First-principles data

[r²SCAN+rVV10] aluminium antimonide (AlSb) [Pa-3, #205], (111) surface plane: surface energy per unit area = 0.72 J/m^2